Calculated properties

hexagonal InFeO₃ (at 6 GPa) was studied in WC (remark: not the ground state), where its total magnetic moment per atom equals 0.90 Bohr magnetons per atom.
rhombohedral RbCrS₂ [R3m, no. 160] (+1% biaxial strain in the (10-10) plane) was studied in MS-PBEl, where its total magnetic moment per atom equals 0.75 Bohr magnetons per atom.
monoclinic CoNi₃Ag₂ [P2/m, no. 10] was studied in PBEsol+SOC, where its total magnetic moment per atom equals 0.55 Bohr magnetons per atom.
Within DFT (LDA), 1T-vanadium(IV) sulfide [P3̄m1, no. 164] (-1.2% uniaxial strain along [11-20]) is found to have a total magnetic moment per atom of 0.00 Bohr magnetons per atom.